| compound | system | theory | remark | IR intensity gain per cell, expressed as a single line of equal peak height [km/mol] |
|---|---|---|---|---|
| α-cristobalite SiO2(101) with 4.9 single silanols per nm² | gain peak (mostly the O-H stretch of hydrogen-bonded OH bonded to Si) in the infrared difference spectrum (after less before, reacting groups only, field normal to the surface, 20 cm-1 line width) of the step O-HfBr3* + H2S → O-HfBr2(SH)* + HBr (earlier: HfBr4 binds at O-H and loses Br as HBr), 1.6 nm² cell | r2SCAN+rVV10 | not checked against measurements; the product may have lower forms | 220 |
| clean Si(001)-2×1 | gain peak (mostly the Ge-H stretch of GeH bonded to three Si) in the infrared difference spectrum (after less before, reacting groups only, field normal to the surface, 20 cm-1 line width) of the step AsH3(g) → AsH2* + H* (at neighbouring atoms of two dimers in one row (bare Ge and bare Ge)), 2.4 nm² cell | r2SCAN+rVV10 | not checked against measurements; the product may have lower forms | 15 |